DFT results

- NbNi2Si2 (I4/mmm): PBEsol K_0 209 GPa
- Sb2SeSTe (Cc): PBEsol K_0 16 GPa
- Sr3Ca5N4Se (Cm): PBEsol K_0 47 GPa
- TaMo8 (I4/mmm): MACE-MPA-0 (machine-learned potential) K_0 314 GPa
- double perovskite Ba2MgTeO6: MACE-MPA-0+D3(BJ) (machine-learned potential) K_0 114 GPa
- K2CsI2Br (Immm): PBEsol K_0 12 GPa
- Ge3C (R3m): PBEsol K_0 91 GPa
- NbNi2 (Immm): PBEsol K_0 219 GPa